r2SCAN predicts that SrZnP (space group Pnma, No. 62) has a states at the Fermi level of 0.38 per eV per atom. r2SCAN gives LiAgF2 (space group C2/m) a mean Bader basin volume (Li) of 2.9 Å³, a mean Bader basin volume (Ag) of 16.6 Å³ and a mean Bader basin volume (F) of 12.9 Å³. r2SCAN predicts that AmIrH6 (space group R-3m, No. 166) has a sizes of spin moments (with spin-orbit coupling, Am) of 5.52 μB and a net spin moment (with spin-orbit coupling) of 5.87 μB per formula unit. r2SCAN+rVV10 predicts that GdPuSe2 (space group R-3m, No. 166) has a volume of 25 Å³ per atom. r2SCAN predicts that Ba6Ag5Sn (space group Immm, No. 71) has a resistivity times mean free path along worst axis of 32.9 ×10⁻¹⁶ Ω m². r2SCAN+U+rVV10 gives CrF4 (space group P21/c, No. 14) a mean Bader basin volume (Cr) of 6.5 Å³ and a mean Bader basin volume (F) of 12.8 Å³. r2SCAN gives Cu10MgO2(PO4)6 (space group P-1, No. 2) a calculated band gap of 1.2 eV. r2SCAN predicts that Sc2CuAs (space group P21/m, No. 11) has a volume of 18 Å³ per atom.